First-principles data

reconstructed amorphous Al2O3 with F, recoil ejection of Al from the surface, Al kicked along the outward surface normal, bonded by 3 Al-O and 1 Al-F bonds, 2.74 Å beneath the topmost atom, 1.11 nm² supercell, T = 0 K
functional: r2SCAN molecular dynamics
remark: not checked against measurements; a learned potential made the glass
estimated outward kinetic energy of the ejected Al atom after a recoil of 24.29 eV: 4.99 eV